Computed values

| Formula | Space group | Method | Volume [A^3/atom] |
|---|---|---|---|
| Ca-Ir compound CaIr | Pm-3m | r2SCAN | 19.4 |
| Pt6Ni26Ge30BAs | Pm | r2SCAN | 13.8 |
| Cu3TiO4 | C2/m | r2SCAN | 11.8 |
| tantalum molybdenum sulfide (Ta5Mo5S2) | Immm | r2SCAN+rVV10 | 17.8 |
| Al2Ru2NdCaB | I4mm | r2SCAN | 19.5 |
| Cs2Mg8SbAs5 | P4/mmm | r2SCAN | 28.0 |
| IrAsTe | P213 | r2SCAN+rVV10 | 19.7 |
| Ca2Sc2O5 | Cmcm | r2SCAN+rVV10 | 12.3 |